Calculated properties

Y8Si5As (#82), neutral silicon-site vacancy (site 2 of 2), 28-site supercell by PBEsol -> DOS near EF (about ±0.4 eV) 0.719 states/eV per atom
MgLa2Y (C2/m), neutral La vacancy (13-fold site), 32-atom cell by LDA -> DOS near EF (about ±0.4 eV) 1.259 states/eV per atom
SrMg2Sn4 (P-1) by mTASK -> DOS near EF (about ±0.4 eV) 0.302 states/eV per atom
MgSn3 (I4/mmm) by BEEF-vdW -> DOS near EF (about ±0.4 eV) 0.533 states/eV per atom
Pt2BiTe3 (#164), neutral tellurium-site vacancy, 36-site supercell by r2SCAN -> DOS near EF (about ±0.4 eV) 0.404 states/eV per atom
PdAuAg6 (#187), neutral silver-site vacancy (site 2 of 2), 24-site supercell by r2SCAN+SOC -> DOS near EF (about ±0.4 eV) 0.283 states/eV per atom
Sr2PtNSb (P4/mmm), Pb substituting for Sb, 1 in 6 by HSE06 -> DOS near EF (about ±0.4 eV) 0.222 states/eV per atom
C14 NbCo2 (#194), tantalum at the niobium position, site fraction 1/12 by BEEF-vdW -> DOS near EF (about ±0.4 eV) 1.578 states/eV per atom, DOS spin polarization near EF -12.91 %, net spin magnetization integrated over the cell 18.3 μB, maximum spin magnetic moment on a single atom 1.127 μB
Zr4CN3 (#123) by LDA -> DOS near EF (about ±0.4 eV) 0.303 states/eV per atom
Ru3Pd2Ni3Ge8 (#6), neutral antisite germanium on the nickel sublattice (site 2 of 3), 32-site supercell by r2SCAN -> DOS near EF (about ±0.4 eV) 0.356 states/eV per atom
La2Au3AgAl4 (#21) by HISS -> DOS near EF (about ±0.4 eV) 0.411 states/eV per atom
Ag9Zn2Ga (#123), indium at the zinc position, site fraction 1/4 by HISS -> DOS near EF (about ±0.4 eV) 0.245 states/eV per atom